Calculated properties

With WC, we obtain for HfCrSi2C4 (space group P3m1) a net magnetic moment μ of 0.23 Bohr magnetons per atom. With DFT-HSE06, we obtain for K2FeGeTe4 (space group I-42m) (+1% uniaxial strain along [001]) a net magnetic moment μ of 0.50 Bohr magnetons per atom. With vdW-DF2, we obtain for Au2MnGeSe4 (space group I-42m) a net magnetic moment μ of 0.39 Bohr magnetons per atom. Calculations on Ni2PdIn (space group P4/mmm) (on the lattice of Ni2AuIn) with LDA+SOC yield a net magnetic moment μ of 0.00 Bohr magnetons per atom. Calculations on Co2ZnSn (space group Fm-3m) (+0.8% biaxial strain in the (110) plane) with DFT-HSE06 yield a net magnetic moment μ of 0.85 Bohr magnetons per atom. Calculations on CoMo3 (space group Immm) (+1% uniaxial strain along [001], other dimensions held) with HISS yield a net magnetic moment μ of 0.59 Bohr magnetons per atom. Calculations on rhombohedral lanthanum orthoferrite (space group R-3c) (+1.2% biaxial strain in the (0001) plane) with BEEF-vdW yield a net magnetic moment μ of 0.75 Bohr magnetons per atom. Experiment gives unstrained LaFeO3 (orthorhombic perovskite, Pnma) a saturation moment per atom of 0.0088 μB (single crystal, in a saturating field, weak ferromagnetic moment of canted antiferromagnet). With HSE03, we obtain for 2H-vanadium ditelluride (on the lattice of MoTe2) a net magnetic moment μ of 0.33 Bohr magnetons per atom. With BEEF-vdW, we obtain for NbAgCo4 (space group F-43m) (remark: doubtful) a net magnetic moment μ of 0.70 Bohr magnetons per atom. With PBEsol+U, we obtain for Mg2NiO3 (space group Immm) (-1% uniaxial strain along [100]) a net magnetic moment μ of 0.00 Bohr magnetons per atom. Calculations on Heusler MnCo2Ti (space group Fm-3m) with DFT-r2SCAN (remark: doubtful) yield a net magnetic moment μ of 1.25 Bohr magnetons per atom. With DFT (LDA), we obtain for Fe5Ir (space group Cmmm) a net magnetic moment μ of 2.15 Bohr magnetons per atom.